Simulation summary

Sc2SeTe2 (space group R3m); DFT (LDA); calculated electronic band gap: 0.3 eV
SrCuTeO6 (space group P-31m); rSCAN; calculated electronic band gap: 0.0 eV
FePt2 (space group I41/amd), collinear AFM, moments changing sign from one (110) plane to the next; rMS-RPBEl; calculated electronic band gap: 0.0 eV
NbRu2Cu (space group P4/mmm), on the lattice of NbRu2Pt; optB88-vdW; calculated electronic band gap: 0.0 eV
Sc2AlGaN4 (space group Pm), at 20 GPa; B1WC; calculated electronic band gap: 2.7 eV
HfRh5 (space group Cmmm), +1% biaxial strain parallel to (001); HSE12s; calculated electronic band gap: 0.0 eV
KSbI4 (space group C2/m), +0.75% biaxial strain parallel to (100); DD-RSH-CAM; calculated electronic band gap: 2.5 eV
Hf2CoNiSi2Ge2 (space group Pm), Pm ordered phase, 75% dissimilar pairs; hybrid DFT (HSE06); calculated electronic band gap: 0.0 eV